La3As2S(10-10) [P-3m1, no. 164], 11.1 Å film by PBEsol → density of states within about 0.2 eV of the Fermi energy 0.711 states/eV per atom
MgSc3Pd2, (110) slab, about 12 Å thick by GAM → density of states within about 0.2 eV of the Fermi energy 1.049 states/eV per atom
WMo2Ge4Si2 [Fmm2, no. 42] by HSE06 → density of states within about 0.2 eV of the Fermi energy 0.064 states/eV per atom
U2Ni2Sn [P4/mbm, no. 127] by LDA → density of states within about 0.2 eV of the Fermi energy 1.902 states/eV per atom, spin polarisation of the electronic states near the Fermi level 42.11 %, max. atomic spin moment m_s 0.588 Bohr magnetons
CaZnGa3, (100) film, about 8 Å thick, with Eu for the outermost Ca by r2SCAN → density of states within about 0.2 eV of the Fermi energy 0.562 states/eV per atom, spin polarisation of the electronic states near the Fermi level 21.73 %, max. atomic spin moment m_s 6.962 Bohr magnetons
θ-TaN [P-6m2], (11-20) surface, 5.9 Å film by optB88-vdW → density of states within about 0.2 eV of the Fermi energy 0.577 states/eV per atom
Sc4ZrRu5(110) [P4/mmm, no. 123], 6.8 Å film by PBEsol → density of states within about 0.2 eV of the Fermi energy 1.157 states/eV per atom
HfNb2Sn [P2_1/m, no. 11] by PBEsol → density of states within about 0.2 eV of the Fermi energy 0.846 states/eV per atom, modulus of rigidity (Hill average) 32.91 GPa, aggregate Young's modulus Y (VRH) 91.93 GPa, Poisson's ratio (Voigt–Reuss–Hill average) 0.397, v_L (polycrystal) 4.342 km s⁻¹, shear sound speed (polycrystalline) 1.797 km s⁻¹